compound & theory & interface separation energy [J/m2] & closest atomic contact across the interface [Å] & interfacial dipole [eV] \\
\hline
K2Te(110) [Fm-3m] grown on Sr2SnS4(010) [Ama2] & r²SCAN+rVV10 & 0.552 & 3.06 & -0.272 \\